1. slab model of the orthorhombic Pca21 HfO₂ (101) surface (free-standing, 8 cation layers), polar axis c, positive face has 1 O swapped out for N and negative face gains an equal number of H⁺ per 36 Å² cell: HSE06 on r²SCAN+rVV10 geometries (remark: not checked against measurements; sensitive to the arrangement of H; the k-mesh can miss a band edge) depth of the bulk conduction band minimum below the vacuum level of the positive polar face 1.49 eV, bulk-referenced electron affinity (negative polarization face) 0.66 eV